Computed values

According to PBEsol on HSE06 geometries, Al<sub>Ge</sub>-H<sub>i</sub> in hexagonal germania (charge state +1, total spin 1/2, approximate point group C1) (remark: HSE06, which gave the structure, may spread the hole too far) has a total spin population on the Al atoms of -0.01 electrons, a total spin population on the Ge atoms of -0.01 electrons, a total spin population on the H atoms of 0.00 electrons and a total spin population on the O atoms of 1.02 electrons. According to HSE, Al on Hf's site next to Ta on Hf's site in HfZrO4 (space group Pc) (polar orthorhombic phase, Hf and Zr in alternate (001) planes, charge -1, spin 1/2, about C1 symmetry) has a total spin population on the Al atoms of 0.00 electrons, a total spin population on the Hf atoms of 0.01 electrons, a total spin population on the O atoms of 0.22 electrons, a total spin population on the Ta atoms of 0.69 electrons and a total spin population on the Zr atoms of 0.07 electrons. At the DD-PBE0 on HSE06 geometries level, Al<sub>Ga</sub>-Ca<sub>Ga</sub> in wurtzite gallium nitride (space group P6<sub>3</sub>mc, No. 186) (Q = +1, S = 1, ~C1) shows a total spin population on the Al atoms of 0.00 electrons, a total spin population on the Ca atoms of 0.08 electrons, a total spin population on the Ga atoms of -0.04 electrons and a total spin population on the N atoms of 1.96 electrons. According to HSE, F<sub>O</sub>-Vac<sub>O</sub> in theta-aluminum oxide (space group C2/m, No. 12) (0 charge state, spin-1/2, at O sites with 3 and 3 Al neighbors at average distances of 1.83 and 1.79 Å respectively, near-C1 symmetry) has a total spin population on the Al atoms of 0.69 electrons, a total spin population on the F atoms of 0.04 electrons and a total spin population on the O atoms of 0.28 electrons. At the PBEsol on HSE06 geometries level, Mg<sub>Al</sub>-Vac<sub>N</sub> in wurtzite aluminum nitride (space group P6<sub>3</sub>mc, No. 186) (net charge +1, electron spin 1/2, roughly Cs local symmetry) shows a total spin population on the Al atoms of 0.56 electrons, a total spin population on the Mg atoms of 0.14 electrons and a total spin population on the N atoms of 0.29 electrons. At the PBEsol on HSE06 geometries level, Al<sub>Si</sub>-Al<sub>Si</sub> in ZrSiO<sub>4</sub> (zirconium silicate) (space group I4<sub>1</sub>/amd, No. 141) (net charge -1, electron spin 1/2, roughly Cs local symmetry) (remark: this charge is never the stable one) shows a total spin population on the Al atoms of -0.01 electrons, a total spin population on the O atoms of 1.04 electrons, a total spin population on the Si atoms of 0.00 electrons and a total spin population on the Zr atoms of -0.03 electrons. According to PBEsol on HSE06 geometries, Al<sub>Zr</sub>-Si<sub>Zr</sub> in monoclinic zirconium dioxide (charge state 0, total spin 1/2, approximate point group C1) (remark: a lower, rearranged state exists) has a total spin population on the Al atoms of 0.00 electrons, a total spin population on the O atoms of 1.01 electrons, a total spin population on the Si atoms of 0.00 electrons and a total spin population on the Zr atoms of -0.01 electrons. According to PBEsol on HSE06 geometries, Al<sub>Si</sub>-H<sub>i</sub> in HfSiO<sub>4</sub> (hafnium silicate) (space group I4<sub>1</sub>/amd, No. 141) (charge state -1, total spin 1/2, approximate point group C1) (remark: this charge is never the stable one) has a total spin population on the Al atoms of 0.01 electrons, a total spin population on the H atoms of 0.55 electrons, a total spin population on the Hf atoms of 0.03 electrons, a total spin population on the O atoms of 0.41 electrons and a total spin population on the Si atoms of 0.01 electrons. According to r2SCAN on HSE06 geometries, Al<sub>B</sub>-Be<sub>B</sub> in hexagonal boron nitride (defect charge 0, spin quantum number S = 1/2, quasi-C1 symmetry, lattice fixed at experiment) has a total spin population on the Al atoms of 0.01 electrons, a total spin population on the B atoms of 0.01 electrons, a total spin population on the Be atoms of 0.00 electrons and a total spin population on the N atoms of 0.98 electrons.